DFT results

* TS geometry for migration of atomic fluorine into the Ti5Si3(0001) surface terminated by both Si and Ti, the least strongly bound of 10.4 F/nm² adsorbed atoms (5 per cell), the others staying on the surface, on the path between its preferred site in the top 2.15 Å and its preferred site 2.15 to 4.3 Å below the surface: rev-vdW-DF2 lower transverse-mode frequency of fluorine in the rigid-lattice approximation 434 1/cm, higher frequency of the two F modes orthogonal to the reaction coordinate in a rigid host 436 1/cm
* subsurface interstitial F under the Al/Ru-terminated RuAl(110) surface, the most weakly bound atom of an adsorbed layer of 5.3 F atoms/nm² (4 per cell), with the others left on the surface, most stable site 2.15 to 4.3 Å deep: rev-vdW-DF2 (remark: metastable, as a structure with a displaced host atom lies over 1 eV lower) ν_min(F) (lowest of 3 modes, fixed host) 194 1/cm, F local vibrational mode (LVM) frequency, middle of three, host frozen 311 1/cm, highest of three vibrational eigenfrequencies with only the F atom free to move 429 1/cm